Calculated properties

## L21 Pd2MnIn, (211) facet
DFT-r2SCAN results
work function: 4.26 eV

## Mg2Pd in No. 227, (111) facet
DFT-r2SCAN results
work function: 3.17 eV

## BaAuGa in P63/mmc, (11-24) surface
DFT (LDA) results
work function: 3.00 eV

## Co7Al3 in No. 12, (31-2) facet
DFT-r2SCAN results
work function: 4.85 eV

## ZrTi5N6 in No. 12, (131) facet
DFT-r2SCAN results
work function: 2.59 eV

## MgCoAl4 in No. 51, (012) facet, spin polarisation off
DFT-r2SCAN results
work function: 4.27 eV

## IrSb in P63/mmc, (21-30) surface
DFT-PBEsol results
work function: 4.86 eV

## PdTe2 in P-3m1, (10-10) surface
r2SCAN+rVV10 results
work function: 4.92 eV

## PrCrGe3 in No. 194, (0001) facet
DFT-r2SCAN results
work function: 3.85 eV

## CsCl-type GdZn, (210) facet
DFT-r2SCAN results
work function: 3.35 eV

## TiAg3 in No. 129, (104) facet
DFT-PBEsol results
work function: 4.47 eV

## Ni2In3 in No. 164, (10-10) facet, spin polarisation off
DFT-r2SCAN results
work function: 4.35 eV

## FeAl5 in No. 140, (112) facet
DFT-r2SCAN results
work function: 4.24 eV

## La3Pt4Ga7 in No. 12, (100) facet
r2SCAN+rVV10 results
work function: 3.40 eV

## Hf3Re in No. 71, (010) facet
DFT-PBEsol results
work function: 4.35 eV

## Y3Ge2 in No. 127, (111) facet
DFT-r2SCAN results
work function: 3.77 eV